* orthorhombic VMo2NbO8 in No. 47, pressure: 3 GPa: GGA-PBEsol (remark: doubtful) average volume per atom 10.6 A^3/atom
* hexagonal ordered In0.5Ga0.5Se in No. 187: SevenNet-0+D3(BJ) (machine-learned potential) elastic modulus C44 8.10 GPa
* monoclinic YLaSi2O7 in No. 5, fixed YLuSi2O7 cell: GGA-PBEsol average nearest-neighbor distance ⟨dNN⟩ 1.728 Å, ⟨d⟩ from the La site to its 6 NNs 2.360 Å
* YbSi in Cmcm, -0.8% uniaxial strain along [100]: r2SCAN+D3(BJ) average volume per atom 22.3 A^3/atom
* orthorhombic ordered Zr0.5Ti0.5Sn in No. 31, under biaxial strain of -0.75% in the (010) plane: LDA average volume per atom 20.3 A^3/atom
* tetragonal Ag6Cr2O8BrCl in No. 99, uniaxial strain ∥ [100]: -3%: GGA-PBE calculated minimum vertical band gap 1.227 eV
* monoclinic ordered W0.5Mo0.5O3 in No. 11: HSE06@PBE calculated VBM–CBM gap 2.63 eV
* wurtzite AlN, under biaxial strain of +3% in the (0001) plane: r²SCAN elastic strain energy 26.50 meV atom⁻¹, average in-plane stress (σxx + σyy)/2 (tensile > 0) 12.92 GPa